optB88-vdW//rev-vdW-DF2 predicts that CH<sub>2</sub>OH/Ru(10-15) (remark: the same calculation in rev-vdW-DF2 missed its lab check) has a formation energy relative to CH<sub>4</sub>(g), H<sub>2</sub>O(g) and H<sub>2</sub>(g) of 0.35 eV.
r2SCAN+rVV10 predicts that the band of the C-H stretch of CH bonded to two C (4 modes per cell) at the reacting site after the step aniline → NHPh* + H* (aniline dissociates at a bond to H) on clean (111) surface of copper (0.9 nm² per periodic cell) (remark: not checked against measurements; the product may have lower forms) has an infrared intensity I<sub>⊥</sub> (per cell, field perpendicular to the surface plane) of 3.1 km/mol.
rev-vdW-DF2 predicts that an ordered monolayer of the amine C12H27N (R-NH2 → RNH2*, R = dodecyl) on pristine anatase TiO<sub>2</sub>(101) (remark: this kind of calculation missed its lab check) has a packing density with the lowest energy per molecule among 2.58, 3.45 and 5.17 of 2.58 molecules/nm².
PW6B95-D3(BJ)//ωB97X-D3(BJ) gives the reactant complex (RC) of the silylation NiCl<sub>2</sub>(g) + SiH<sub>4</sub>(g) → Ni(SiH<sub>3</sub>)Cl(g) + HCl(g) (in the S = 1 spin state) (remark: not checked against measurements) a relative enthalpy ΔH at 298 K (isolated reactants taken as zero) of -25.7 kJ mol⁻¹.
LAK on r2SCAN geometries predicts that an O atom (bonded to 3 Ga; 3.26 Å from the defect) at interstitial H (charge -1; as a hydroxyl; nearest metals Ga at 2.5 Å, Ga at 2.5 Å, Ga at 2.7 Å, Ga at 3.0 Å and Ga at 3.1 Å) in amorphous In-Ga-O with In:Ga = 1:5 (remark: such values missed their lab check; a learned potential made the glass; metals trap two of the electrons, and in HSE06 such forms are almost never as stable as charge +1; includes a lasting rearrangement of the glass) has a ¹⁷O quadrupole coupling constant (C_Q) of 5.97 MHz.
ωB97M(2)//PBE0-D3(BJ) gives the gas-phase reaction Ti(NMe2)3(OtBu) → Ti(NMe2)3 + OtBu (remark: not checked against measurements) a bond-breaking enthalpy at 298 K of 461.8 kJ mol⁻¹.
PBEsol on r2SCAN geometries predicts that C on O's site (0.8 Å outside the electrode's outer plane; nearest its centre are C at 0.0 Å, N at 1.3 Å and Ti at 1.9 Å) in a stack of TiN(001)/monoclinic ZrO<sub>2</sub>(010)/TiN(001) capacitor with excess oxygen (5.5 atoms/nm²) (remark: atoms' shifts narrowly missed their lab check; one small model of the interface; includes a wider rearrangement of the stack; atoms move off their sites) has a change in initial-state N 1s binding energy caused by the defect at one atom 1.3 Å from its centre of 0.88 eV, a change in initial-state Ti 2p binding energy caused by the defect at one atom 1.9 Å from its centre of -1.42 eV, a change in initial-state Ti 2p binding energy caused by the defect at one atom 2.1 Å from its centre of -0.66 eV, a change in initial-state Zr 3d binding energy caused by the defect at one atom 2.4 Å from its centre of 0.03 eV, a change in initial-state Ti 2p binding energy caused by the defect at one atom 2.6 Å from its centre of -0.04 eV and a change in initial-state O 1s binding energy caused by the defect at one atom 2.6 Å from its centre of -0.28 eV.
r²SCAN predicts that an In atom (bonded to 6 O; 3.86 Å from the defect) at interstitial H (charge +1; as a hydroxyl; nearest metals Zn at 2.3 Å, In at 2.6 Å, In at 2.6 Å, Zn at 2.6 Å and In at 2.9 Å) in amorphous In-Zn-O with In:Zn = 2:1 (remark: not checked against measurements; a learned potential made the glass; without the cell's charged background, about 0.2 eV higher per unit of positive charge; with the core hole its sign may differ) has an In 1s binding energy shift in the initial-state approximation, relative to the In mean in the pristine film of 0.12 eV and a defect-induced initial-state shift in the In 1s binding energy of the same atom of 0.01 eV.